First-principles data

We ran r²SCAN+rVV10 on Ge1 Sc1 Zr1(001) surface [P4/nmm] (7.5 Å thick film) and found that its near-Fermi-level density of states (DOS, window half-width ≈ 0.2 eV) is 0.504 states/eV per atom.
We ran MACE-MPA-0 (machine-learned potential) on Al1 Ga2 In1 P4 [P4̄2m] and found that its formation energy from the elements is -0.41 eV atom⁻¹.
When the (11-20) surface of YGaSe2 [R-3m] (10.1 Å film) is calculated with HSE06, the nearest-neighbor distance averaged over all atoms is 2.826 angstrom, the film thickness (nucleus to nucleus) is 8.246 angstrom and the minimum interatomic distance is 2.732 angstrom.
We ran PET-OMat-S+D3(BJ) (machine-learned potential) on a tin-for-selenium substitution (SnSe) (site 2 of 3) in zirconium triselenide [P2₁/m] (1-in-24 replacement) and found that its substitution energy E_sub is 0.41 eV.
We ran r²SCAN on a zinc-for-aluminum substitution (ZnAl) in Al1 As1 In1 Sb1 [R3m] (1-in-7 replacement) and found that its substitution energy E_sub is 0.92 eV.
When stannite CuZn₂InS₄(100) surface (8.1 Å thick film) is calculated with r²SCAN+D3(BJ)-ATM+SOC (remark: doubtful: it includes the strain energy of another functional's geometry), the surface energy γ is 1.20 J/m^2.
When a (100) surface slab of Ag2 Ga1 Si1 Sr1 (around 9 Å in thickness, indices relative to the ordered structure's axes, outermost Ag exchanged for Zn) is calculated with HSE06, the vacuum work function is 3.53 eV.
When an aluminum-for-tin substitution (AlSn) (site 4 of 4) in S6 Se1 Sn4 Te1 [P3m1] (1-in-16 replacement) is calculated with OFR2, the near-Fermi-level density of states (DOS, window half-width ≈ 0.4 eV) is 0.246 states/eV per atom.
We ran OFR2 on a neutral Mg-on-Ag antisite in Ca3Mg2Ag [P4/mmm] (24-atom cell) and found that its near-Fermi-level density of states (DOS, window half-width ≈ 0.4 eV) is 0.785 states/eV per atom.
When Ca3Cu8Ga3 [P-1] is calculated with HSE06, the near-Fermi-level density of states (DOS, window half-width ≈ 0.4 eV) is 0.326 states/eV per atom.
When a niobium-for-tantalum substitution (NbTa) in Hf1 S6 Ta1 Zr1 [P3m1] (1-in-4 replacement) is calculated with HSE06, the near-Fermi-level density of states (DOS, window half-width ≈ 0.4 eV) is 0.219 states/eV per atom.
We ran r²SCAN on the (100) surface of Au3Ag2Sn2 [C2/m] (9.9 Å film) (remark: doubtful: it includes the strain energy of another functional's geometry) and found that its surface energy γ is 0.51 J/m^2.
When Al3 Ti2(100) surface [I4/mmm] (7.0 Å thick film) is calculated with PBEsol, the surface energy γ is 1.68 J/m^2.
When Ag1 Ru1(112̄0) surface [R3̄m] (6.8 Å thick film) is calculated with r²SCAN, the vacuum work function is 4.39 eV.
When an arsenic-for-selenium substitution (AsSe) in a sheet of H2 S2 Se1 Th2 (1-in-4 replacement) is calculated with PBEsol, the substitution energy E_sub is 2.53 eV.
We ran rVV10 on Nb2 Ni1 Si2 [Immm] and found that its formation energy from the elements is -0.64 eV atom⁻¹.
We ran PBEsol on a neutral vacancy on the cesium sublattice (VCs) in Cs1 Mg2 Rb1 Sb2 [P4mm] (supercell size: 24 atoms) and found that its calculated largest gap near E_F is 1.082 eV and its calculated E_LUMO − E_HOMO is 0.000 eV.
When the (110) surface of Pt3Cu [P4/mmm] (5.8 Å film) is calculated with HSE06, the vacuum work function is 5.34 eV.
We ran r²SCAN on Al2 Au2 Cu3 [C2/m] and found that its near-Fermi-level density of states (DOS, window half-width ≈ 0.2 eV) is 0.258 states/eV per atom.
As measured, bulk GeAs2 (orthorhombic GeAs2 type, Pbam) has a band gap of 1.06 eV. When a 2D sheet of germanium diarsenide [Pbam] (1L) is calculated with HSE06+D3(BJ), the calculated energy band gap is 1.84 eV.
When a neutral Si vacancy (site 14 of 14) in SnGeSi14 [R3m] (48-atom cell, from the pure elements) is calculated with optB86b-vdW (remark: doubtful: it includes the strain energy of another functional's geometry), the ΔE_f is 0.94 eV.
We ran PBEsol+U on Co1 K2 O7 V2 [P4̄2₁m] and found that its maximum spin magnetic moment on a single atom is 2.644 μ_B.
When a neutral tellurium interstitial (Teᵢ) in Pd2 Te3 [P3̄m1] (supercell size: 30 atoms, chemical potential limit: Te-rich) is calculated with HSE06 (remark: doubtful: it includes the strain energy of another functional's geometry), the ΔE_f is 1.52 eV.
When a rhodium-for-iridium substitution (RhIr) in Ir1 Pt1 [P4/nmm] (1-in-16 replacement) is calculated with HSE06, the substitution energy E_sub is -0.16 eV.